DFT results

| compound | space group | case | method | remark | result |
|---|---|---|---|---|---|
| Al3Ni | Pnma | Ni vacancy | PBEsol + transition-state theory with r²SCAN vibrations | the same calculation in r2SCAN missed its lab check on diffusion in compounds; a lower path may exist | log10 of the defect's own diffusion coefficient in cm²/s at 300 °C (along c) -23.2 |
| alpha-quartz SiO2 | - | V_O-H_i, charge 0, spin 1/2, about C1 symmetry, nucleus: O with 2 Si at 1.62 to 1.64 Å, 1.64 Å from the atom with the most spin | PBEsol on HSE06 geometries | this charge is never the stable one | isotropic ¹⁷O hyperfine coupling a -50.0 MHz; axial ¹⁷O hyperfine coupling b (A∥ = a + 2b) -11.7 MHz; quadrupole coupling eQVzz/h of ¹⁷O -4.49 MHz; net spin on the atom (in its Voronoi cell) 0.073 electrons |
| a-Al2O3 with a surface OH coverage of 7.2 per nm² | - | reaction SiHCl3 → SiHCl2* + Cl*, 1.11 nm² cell | r²SCAN+rVV10 | this method missed its lab check on barriers; one patch of a glass that a learned potential made; other bonds change too; the slab has a lower form | transition-state energy (relative to the separated reactants) -0.84 eV |
| amorphous Si3N4 with 4.3 NH2 and 4.3 NH per nm² | - | 1-hexene adsorbed, 1.16 nm² cell | ωB97M-V//r²SCAN+rVV10 | not checked against measurements; one patch of a glass that a learned potential made; the slab has a lower form | molecular adsorption energy (negative if bound) -0.72 eV |
| gas-phase ion-pair formation e⁻ + Re(NMe2) → Re⁺ + NMe2⁻ + e⁻ | - | - | ωB97M-V//ωB97X-D3(BJ) | not checked against measurements; unsure, as CCSD(T) disagrees | thermochemical threshold energy at 0 K 9.67 eV |
| monoclinic HfO2 | P2_1/c, no. 14 | baddeleyite structure, axes a < b < c, β = 100°, in shear on (011) along [100], other stresses relaxed | PBEsol | not checked against measurements; the functionals may not fail in the same way | engineering shear strain at the peak stress 14 % |
| amorphous InGaZnO4 of low density (4.75 g/cm³) | - | O atom (bonded to 2 In and 1 Ga; 3.42 Å from the defect) at interstitial H (charge +1; as a hydroxyl; nearest metals Zn at 2.6 Å, In at 2.6 Å, In at 2.7 Å, Ga at 3.3 Å and Ga at 3.6 Å) | LAK on r²SCAN geometries | such values missed their lab check; a learned potential made the glass; includes a lasting rearrangement of the glass | quadrupole coupling C_Q of ¹⁷O 5.76 MHz |
| Cu | Fm-3m | Si-O pair (Si on Cu's site and interstitial O), 108-site supercell, 1.67 Å apart, sharing no host neighbours, O beside 4 Cu | PBEsol on rescaled r²SCAN geometries | not checked against measurements | binding energy (positive if they attract) 0.646 eV |
| OSG network (SiCOH) of composition Si22C22O33H66 with as many CH3 groups as silicon atoms | - | reaction Si-O + H2O → Si-OH + H-O of one molecule with one Si-O bond, mean over 3 typical bonds | rev-vdW-DF2 on r²SCAN+rVV10 geometries | the same calculation in r2SCAN+rVV10 missed its lab check on reaction energies; the glass is a bond-switching model | reaction energy (from the free gas and the empty glass, negative if favourable) 0.07 eV |
| t-phase (P42/nmc) Hf0.5Zr0.5O2 with Y and Ge dopants on 6.25% and 3.12% of the cation sites and compensating vacancies on 1.56% of the O sublattice | - | stress-free, one quasi-random Zr15Hf14Y2GeO63 cell | r2SCAN | the same calculation in r2SCAN+rVV10 missed its lab check | energy relative to the polar Pca21 phase -2.7 meV per formula unit |
| amorphous Al2O3 between W(110) electrodes with 6.2 more O per nm² | - | Al atom (bonded to 3 O at 1.79 to 1.93 Å and 2 W at 2.62 to 2.73 Å; 2.1 Å into the amorphous Al2O3 from the electrode's outer plane) in a stack | LAK ΔSCF on r²SCAN geometries | atoms' shifts narrowly missed their lab check; one small model of the interface; the stack has a lower, rebuilt form; the oxide's binding energies are probably too high | core-level Al 2p binding energy (from the Fermi level, calibrated to one measured line) 73.85 eV |
| gas-phase dissociative electron attachment e⁻ + SiMe2(SiMe3) → SiMe2⁻ + SiMe3 | - | - | CCSD(T)//ωB97X-D3(BJ) | not checked against measurements | thermochemical threshold energy at 0 K 1.90 eV |
| CaNiIn4 | Cmcm | r2SCAN structure, axes a < c < b | r²SCAN with spin–orbit coupling | - | ballistic conductance per area (across the (001) plane) 0.435 ×10¹⁵ S/m²; ballistic conductance per area (across the (100) plane) 0.543 ×10¹⁵ S/m²; ballistic conductance per area (across the (010) plane) 0.372 ×10¹⁵ S/m²; ballistic conductance per area (across the (110) plane) 0.536 ×10¹⁵ S/m²; ballistic conductance per area (across the (101) plane) 0.516 ×10¹⁵ S/m²; ballistic conductance per area (across the (011) plane) 0.442 ×10¹⁵ S/m² |
| OH- and H-passivated Si(100)-(2×1) with one of each on every dimer and the OH groups lined up on a single side of the row | - | full inhibitor layer of butanethiol (bound by BuSH + OH* → C4H9S* + H2O), 1.18 nm² cell, 3.4 molecules per nm² | r²SCAN+rVV10 | this layer may not form | mean length of the S-Si bonds to the surface 2.14 Å; mean Bader charge of a molecule's largest adsorbed fragment -0.67 e; change in the cell's dipole moment from the uninhibited surface (positive if its positive end points outward) 0.04 e Å |
| a-SiC:H with 42 at.% H (modeled as Si40C44H60) | - | reaction Si-H + HF → Si-F + H2 of one molecule with one Si-H bond, at one 1.48 Å bond picked as typical, with the attacked Si bonded to 1 H and 3 C, and the leaving H to 1 Si | transition-state theory on r²SCAN+rVV10 | not checked against measurements; the glass is a bond-switching model; may be several orders of magnitude too high; no tunnelling or back reaction | log10 of the rate constant in s⁻¹ (once the molecule is beside the bond, 25 °C) -17.5; log10 of the rate per bond in s⁻¹ (in equilibrium with the gas at 1 bar, 25 °C) -18.4 |
| the gas-phase dissociative ionization e⁻ + AsFBr2 → AsFBr + Br⁺ + 2 e⁻ | - | - | CCSD(T)//ωB97X-D3(BJ) | not checked against measurements | thermochemical threshold energy at 0 K 14.32 eV |
| thermal atomic layer deposition of CoSi on the Co/Si-terminated (100) surface of CoSi by sequential exposure to Co(acac)3 and SiH3CH3 | - | doses: 10 Pa for 2 s then 100 Pa for 10 s, with 5 s purges, acac: acetylacetonate | a mean-field microkinetic model on rev-vdW-DF2 (worse than guessing on published processes) | this model missed its lab check; the model has no sink for the precursor's carbon, so any that stays limits growth; no growth of CoSi, with solid SiC favoured; that may be false, as this functional puts deposition too far uphill | net Co growth per cycle (300 °C) 0.00 atoms/nm²; net Si growth per cycle (300 °C) 0.00 atoms/nm² |
| the gas-phase dissociative ionization e⁻ + Ga(OH) → Ga + OH⁺ + 2 e⁻ | - | - | CCSD(T)//ωB97X-D3(BJ) | not checked against measurements | thermochemical threshold energy at 0 K 17.63 eV |
| reaction AlH(Me-amd)* → Al(Me-amd)* + H* on Ir(111) | - | Me-amd: N,N'-dimethylacetamidinate | harmonic transition-state theory on RPBE//rev-vdW-DF2 | - | log10 of the backward rate constant in s⁻¹ (300 °C, per site at unit coverages) 12.9 |
| gas-phase dissociative electron attachment e⁻ + Mo(OMe)4 → Mo(OMe)3 + OCH3⁻ | - | - | PBE0-D3(BJ)//ωB97X-D3(BJ) | not checked against measurements; a ground state's spin is unsure | thermochemical threshold energy at 0 K 1.55 eV |
| pair of In2S3 monolayers isostructural with α-In2Se3 and stacked as AbBcA (lower, fourfold side down) and BaCcB (upper, fourfold side up) | - | sites lettered from the bottom, anions in capitals, doped by two symmetric gates, carriers at 300 K, atoms held fixed | LDA | not checked against measurements; rough if the carriers fill a light pocket | Fermi level minus the valence band maximum with 3×10¹³ holes per cm² 30 meV; Fermi level minus the valence band maximum with 1×10¹³ holes per cm² 61 meV; Fermi level minus the valence band maximum with 0.3×10¹³ holes per cm² 93 meV; Fermi level minus the conduction band minimum with 0.3×10¹³ electrons per cm² 36 meV; Fermi level minus the conduction band minimum with 1×10¹³ electrons per cm² 107 meV; Fermi level minus the conduction band minimum with 3×10¹³ electrons per cm² 295 meV |
| reaction Ni(acac)2* → Ni(CH3C(O)CC(CH3)O)(acac)* + H* on Al/Ni-terminated NiAl(110) precovered with 2.4 CH3 per nm² | - | 1.64 nm² cell, acac: acetylacetonate | rev-vdW-DF2 | this method missed its lab check on clean surfaces' barriers; any barrier to entering the layer is left out | energy of the transition state relative to the gas-phase reactant 0.06 eV |
| amorphous In-Ga-Zn oxide (In:Ga:Zn = 1:2:1) | - | O atom (bonded to 1 In, 1 Ga and 2 Zn; 3.17 Å from the defect) at an O vacancy holding one H (charge +1; as H on metal; the missing O was bonded to 1 In, 2 Ga and 1 Zn; nearest metals Zn at 1.9 Å, In at 2.0 Å, Ga at 2.4 Å, Ga at 2.9 Å and Ga at 3.2 Å) | HSE06 on r²SCAN geometries | such values missed their lab check; a learned potential made the glass; includes a lasting rearrangement of the glass | quadrupole coupling C_Q of ¹⁷O 2.65 MHz |
| cubic diamond (C) | - | Nb_C defect, charge -1, 2 unpaired electrons, no free-carrier scattering, 1e20 defects/cm³ | PBEsol (partly with r²SCAN force constants) + T-matrix and Boltzmann transport | the same calculation in r2SCAN missed its lab check on dopants that give free carriers; leaves out scattering by the defect's spin or reorientation; from a small supercell, whose images affect the defect strongly | lattice thermal conductivity at 300 K (with only the defect's mass change) 561 W/(m K); lattice thermal conductivity at 300 K (with only the defect's force-constant change) 631 W/(m K) |
| the gas-phase dissociation GaMe3(CO)⁺ → GaMe3⁺ + CO | - | - | ωB97M-V//ωB97X-D3(BJ) | not checked against measurements | dissociation energy at 0 K 0.37 eV |
| pseudomorphic Au on monolayer WSe2 | - | 1 monolayer | r²SCAN+rVV10 | - | work function 5.99 eV; shortest distance from the first layer to substrate Se 2.81 Å; Bader charge per atom of the first layer -0.03 e; magnitude of the top layer's Hirshfeld spin moment per atom 0.00 μB; top layer's d-band centre relative to the Fermi level -2.42 eV |
| clean TiN(100) vs. amorphous Si3N4 (4.3 NH2/nm², 4.3 NH/nm²) | - | initial uptake of bis(cyclopentadienyl)ruthenium after the inhibitor 3-hexyne (100 Pa; a full layer wherever it stays), precursor at 10 Pa | transition-state theory on rev-vdW-DF2//r²SCAN+rVV10 (no better than guessing on published processes) | this method missed its lab check on sticking probabilities; first steps on ideal surfaces, not a film's selectivity; one patch of a glass that a learned potential made; the slab has a lower form; this approach missed its lab check on selectivity; uptake on TiN(100) is rough | log10 of the uptake rate on TiN(100) over that on Si3N4 (350 °C) -4.5 |
| clean (0001) facet of Co | - | MoCl5 adsorbed on a full inhibitor layer of 3-hexyne (bound by hexyne → C6H9* + ½ H2; 3.4 per nm²), less one molecule per cell,, 1.47 nm² cell, gas at 10 Pa | transition-state theory on r²SCAN+rVV10 | not checked against measurements; with estimated vibrations | log10 of the equilibrium fractional coverage by the intact molecule, ignoring reactions (400 °C) 0.0 |
| gaseous SnMe3Br | - | name: bromotrimethyltin | PBE0-D3(BJ)//ωB97X-D3(BJ) | not checked against measurements | vertical ionization energy 9.34 eV; adiabatic ionization energy 8.92 eV; adiabatic electron affinity 0.33 eV; anion vertical detachment energy 1.90 eV |
| clean (110) facet of Mo | - | 3-hexyne adsorbed, 1.12 nm² cell | RPBE//r²SCAN+rVV10 | not checked against measurements | molecular adsorption energy (negative if bound) -2.60 eV |
| pair of neutral Ru and Pd atoms in vacuum | - | lowest electronic state found, positive if the Pd end is positive | scalar-relativistic r²SCAN | - | dipole moment (1.4 Å apart) -0.33 D; dipole moment (1.5 Å apart) -1.50 D; dipole moment (1.6 Å apart) -1.11 D; dipole moment (1.8 Å apart) -0.53 D; dipole moment (2 Å apart) -0.48 D; dipole moment (2.2 Å apart) -0.51 D |
| vacuum-separated Hf0.5Zr0.5O2 (111) slab containing 4 cation planes and constructed from the non-centrosymmetric orthorhombic structure (space group Pca2_1) | - | polar axis c, Hf and Zr in alternate planes, 1×2 cell, with 1 × (O²⁻ added on the positive face and O²⁻ taken off on the negative face) per 91 Å² cell | r²SCAN+rVV10 | not checked against measurements | mean bond length of O bound to 2 cations (at the polarization's positive face) 2.01 Å; mean Bader charge of O bound to 2 cations (at the polarization's positive face) -1.27 e; mean bond length of O bound to 3 cations (at the polarization's positive face) 2.15 Å; mean Bader charge of O bound to 3 cations (at the polarization's positive face) -1.33 e; mean bond length of O bound to 4 cations (at the polarization's positive face) 2.21 Å; mean Bader charge of O bound to 4 cations (at the polarization's positive face) -1.35 e |